First-principles data

Mercury incorporated on the gallium sublattice in wurtzite GaN in P6₃mc (charge +1, spin 1, about Cs symmetry, nucleus: Ga with 4 N at 1.93 to 1.94 Å, 1.94 Å from the atom with the most spin, mean of 2 alike) was studied in r²SCAN on HSE06 geometries (remark: the isotropic part lacks core polarization; in a test radical the isotropic part was over 25% off the all-electron value), where its isotropic ⁶⁹Ga hyperfine coupling a equals -41.6 MHz and its axial ⁶⁹Ga hyperfine coupling b (A∥ = a + 2b) equals 0.82 MHz. Within HSE06, vanadium incorporated on the aluminum sublattice in wurtzite AlN in P6₃mc (total magnetization (μB): 1 for q = +1, 2 for q = 0) is found to have a mass-weighted displacement ΔQ between the charge states (+1/0) of 0.87 amu^½ Å and a largest displacement of an atom between the charge states (+1/0) of 0.09 Å. Within r²SCAN, an SnS-type monolayer of SnGeTe2 (Ge and Te above, Sn and Te below) (in a form with no polar shift, on the polar form's lattice) (remark: not checked against measurements) is found to have an energy relative to the polar form of 189.58 meV per 4-atom cell. The ligand transfer F* + Al(CH3)3 → CH3* + AlF(CH3)2, which hands CH3 to a top Hf atom (originally bonded to 6 F) on amorphous-state HfOF₂ (1.39 nm² slab cell) was studied in transition-state theory on ωB97M-V//r²SCAN+rVV10 (remark: r2SCAN+rVV10 missed its lab check on barriers; a higher saddle may lie on the way; one site of one small amorphous model; the barrier may be largely the molecule's release from another site; the products lie above the transition state), where its log10 of the rate constant of crossing the barrier in s⁻¹ (from the adsorbed state, 150 °C) equals 6.5, its log10 of the rate constant of crossing the barrier in s⁻¹ (from the adsorbed state, 250 °C) equals 7.6 and its log10 of the rate constant of crossing the barrier in s⁻¹ (from the adsorbed state, 350 °C) equals 8.4.